Computed values

zincblende InP [F-43m], Fe at an interstitial site
functional: HSE06
Fe–P nearest-neighbour bond length for charge +2: 2.48 Å
Fe–P nearest-neighbour bond length for charge +1: 2.45 Å